Calculated properties

r2SCAN on r2SCAN+rVV10 geometries gives a Sn atom (in ClSn; bonded to Cl, and to 3 Ir of the surface) of reacted SnCl4 (split into ClSn (on Ir) and 3 × Cl (on Ir)) on Ir(111) surface with a 1/4 ML (2×2) oxygen overlayer in fcc hollow sites (coverage 0.98 × 10¹⁴ cm⁻²) (remark: other products may be lower) an atoms-in-molecules (AIM) charge on Sn in the ground state of 1.47 e, an atoms-in-molecules (AIM) charge on Sn with the core vacancy present and its charge counted of 1.41 e and an adsorbate's uptake of Bader electrons in response to core ionisation (overstates the charge transfer) of 1.00.

r2SCAN meta-GGA predicts that a tin interstitial (Sn_{i}) in tetragonal Ta4N5 (space group I4/m) has a net Bader charge of tin of 2.16 e, an atomic magnetic moment of tin of 0 Bohr magnetons, a trace of the relaxation volume tensor of 15.7 Å^3 and a minimum Sn-N distance of 2.03 Å.

r2SCAN on r2SCAN+rVV10 geometries predicts that a Sn atom (in Cl2Sn; bonded to 2 Cl, and to 2 O of the surface) of the adsorbed product of the step O-H* + O-SnCl3* → (O)2SnCl2* + HCl (earlier: SnCl4 binds at O-H and loses Cl as HCl) on a-SiO2 functionalized with OH at 4.1 groups/nm² (coverage 0.69 × 10¹⁴ cm⁻²) (remark: one small patch, and a learned potential made the glass; the surface is metastable, as it has a lower form; the product may have lower forms) has an atoms-in-molecules (AIM) charge on Sn in the ground state of 2.27 e, an atoms-in-molecules (AIM) charge on Sn with the core vacancy present and its charge counted of 2.52 e and an adsorbate's uptake of Bader electrons in response to core ionisation (overstates the charge transfer) of 0.32.

r2SCAN on r2SCAN+rVV10 geometries predicts that a Sn atom (in ClHOSn; bonded to O and Cl, and to 2 O of the surface) of the adsorbed product of the step O-SnCl3* + H2O → O-SnCl2(OH)* + HCl (earlier: SnCl4 binds at O-H and loses Cl as HCl) on hydroxylated wurtzite ZnO(0001) (5.6 bridging OH/nm²) (coverage 0.92 × 10¹⁴ cm⁻²) (remark: the slab has an unscreened polarization field; the product may have lower forms) has an atoms-in-molecules (AIM) charge on Sn in the ground state of 2.26 e.

r2SCAN meta-GGA predicts that the phosphorus–tin complex (P_{In}–Sn_{In}) in zinc-blende InP (charge +1, atom: Sn with 4 P at 2.49 to 2.54 Å, part of the defect) has a QTAIM atomic charge of Sn in the ground state of 0.99 e.

r2SCAN meta-GGA predicts that tin diffusion via vacancies in cubic HfN (space group Fm-3m) (substitutional on the N site, paired with V_N) has a Bader charge on Sn at the saddle point of -1.55 e, a μ(Sn) at the transition state of 0 Bohr magnetons, a relaxation volume at the saddle point of 30.7 Å^3, a nearest tin-hafnium distance at the transition state of 2.49 Å and a nearest tin-nitrogen distance at the transition state of 3.00 Å.

r2SCAN meta-GGA gives Cu-site Sn in amorphous Cu50Zr50 (site-averaged) (remark: a learned potential made the glass) a QB(Sn) of -1.05 e, a Bader region volume of the Sn atom of 24.1 Å^3, an on-site magnetic moment of Sn of 0 Bohr magnetons and a first-neighbour distance of the Sn atom of 2.57 Å.

r2SCAN meta-GGA predicts that Ni-site Sn in amorphous Ni50Zr50 (site-averaged) (remark: a learned potential made the glass) has a QB(Sn) of -1.33 e, a Bader region volume of the Sn atom of 26.3 Å^3, an on-site magnetic moment of Sn of 0 Bohr magnetons and a first-neighbour distance of the Sn atom of 2.63 Å.